Computed values

transition-state theory on r2SCAN+rVV10 (no better than guessing on published processes) run on clean W(110) compared with amorphous SiO2 with an OH density of 4.1 nm⁻², initial uptake of tricarbonyl(trimethylenemethane)ruthenium after the inhibitor aniline (100 Pa; a layer with a one-molecule gap in each cell wherever it stays), precursor supplied at 10 Pa (remark: this method missed its lab check on sticking probabilities; first steps on ideal surfaces, not a film's selectivity; one patch of a glass that a learned potential made; the reference surface relaxed to a lower form; the slab has a lower form; this approach missed its lab check on selectivity; uptake on W(110) may be too high) finished: base-10 logarithm of the uptake rate on W(110) relative to SiO2 at 150 °C = 7.6